{"compound": "CuI", "space_group": "P3m1", "system": "sheet, 3 layers", "method": "PBE+D3(BJ)", "me* [m_e]": 0.28}
{"compound": "monoclinic W2InCuO8", "space_group": "C2/c", "method": "DFT (PBEsol)", "remark": "doubtful", "me* [m_e]": 1.34}
{"compound": "GeSiO3", "space_group": "R-3", "system": "sheet, 1 layer", "method": "rev-vdW-DF2", "me* [m_e]": 1.25}
{"compound": "InSc2AlO6", "space_group": "Cm", "method": "LAK", "me* [m_e]": 0.43}
{"compound": "In2Ga3AlSb6", "space_group": "Cm", "method": "DFT (r2SCAN)", "remark": "doubtful: the gap is so narrow that the bands may be inverted", "me* [m_e]": 0.03}
{"compound": "monoclinic Bi4TeS3Se2", "space_group": "P2/m", "method": "optB88-vdW", "me* [m_e]": 0.16}
{"compound": "Sc2GaAl3N6", "space_group": "Cm", "method": "DFT (PBEsol)", "me* [m_e]": 0.77}
{"compound": "rhombohedral Bi2Te3 (dibismuth tritelluride)", "space_group": "R-3m", "method": "r²SCAN+rVV10", "me* [m_e]": 0.12, "observed": "electron mass = 0.58 m_e (tetradymite, density-of-states)"}
{"compound": "MgZnCd2O4", "space_group": "Amm2", "method": "DFT-LDA", "me* [m_e]": 0.10}
{"compound": "orthorhombic Al5P3As2", "space_group": "Imm2", "method": "vdW-DF-cx", "remark": "doubtful", "me* [m_e]": 0.34}
{"compound": "triclinic HgCd2Zn3S6", "space_group": "P1", "method": "DFT (r2SCAN)", "me* [m_e]": 0.16}
{"compound": "Pb2MoWO8", "space_group": "I-4", "method": "DFT (r2SCAN)", "me* [m_e]": 1.15}
{"compound": "GeSnSi2O8", "space_group": "P3", "method": "PBE+D3", "me* [m_e]": 0.57}
{"compound": "monoclinic MoWTe4", "space_group": "C2/m", "method": "PBE+D3(BJ)", "remark": "doubtful", "me* [m_e]": 0.42}
{"compound": "trigonal Pt2HfS6", "space_group": "P-31m", "system": "nanosheet, 1 layer", "method": "r²SCAN+D3(BJ)", "me* [m_e]": 1.08}
{"compound": "SbI3F8", "space_group": "P-1", "method": "DFT-LDA", "me* [m_e]": 1.93}
{"compound": "BiSbSeTe2", "space_group": "C2/m", "system": "sheet, 2 layers", "method": "r²SCAN+D3(BJ)", "me* [m_e]": 0.10}
{"compound": "monoclinic BiLuLi2S4", "space_group": "C2/m", "method": "PW91", "me* [m_e]": 0.38}
{"compound": "rhombohedral NbTaAgLiO6", "space_group": "R3", "method": "DFT (PBEsol)", "remark": "doubtful", "me* [m_e]": 1.50}
{"compound": "Hf4S3Se5", "system": "nanosheet", "method": "DFT (PBE)", "remark": "doubtful", "me* [m_e]": 0.37}
{"compound": "In3GaSe4", "space_group": "Cm", "method": "PBE+D3(BJ)", "me* [m_e]": 0.08}
{"compound": "tetragonal Zn2SiGeP4", "space_group": "I-4", "method": "DFT-LDA", "me* [m_e]": 0.56}
{"compound": "monoclinic Sn2Si2SO7", "space_group": "Cm", "method": "SCAN", "me* [m_e]": 0.33}
{"compound": "monoclinic CdAgAsS3", "space_group": "Cc", "method": "optB88-vdW", "me* [m_e]": 0.39}
{"compound": "HfSSe", "space_group": "C2/m", "system": "sheet, 3 layers", "method": "optB88-vdW", "me* [m_e]": 0.47}
{"compound": "tetragonal Ni2CaO4", "space_group": "I4_1/a", "method": "DFT (PBE)", "me* [m_e]": 1.44}
{"compound": "monoclinic Fe2TeSO8F2", "space_group": "C2", "method": "DFT (PBE)", "remark": "not the ground state; doubtful", "me* [m_e]": 2.70}
{"compound": "Zn2SiGeN4", "space_group": "Pc", "method": "DFT (PBE)", "me* [m_e]": 0.26}
{"compound": "monoclinic Sc2GeSiO7", "space_group": "Cm", "method": "optB86b-vdW", "me* [m_e]": 2.29}
{"compound": "monoclinic Al2GaP2As", "space_group": "Cm", "method": "DFT (PBEsol)", "remark": "doubtful", "me* [m_e]": 0.33}
{"compound": "Al3Ga3AsP5", "space_group": "Cm", "method": "WC", "remark": "doubtful", "me* [m_e]": 0.34}
{"compound": "tetragonal Be2TeSe", "space_group": "P-4m2", "method": "DFT (PBE)", "me* [m_e]": 0.33}